The reaction SiMe3(NHSiMe3) → hmds* + H* (by N-H scission; SiMe3(NHSiMe3) = hexamethyldisilazane) on pristine W(110) (cell footprint 1.13 nm², gas pressure set to 10 Pa) was studied in transition-state theory on r2SCAN+rVV10 (remark: this method missed its lab check on sticking probabilities; with estimated vibrations), where its log10 of the prefactor of the reaction from the adsorbed state in s⁻¹ (250 °C) equals 12.4 and its log10 of the rate constant of the reaction from the adsorbed state in s⁻¹ (250 °C) equals 6.8.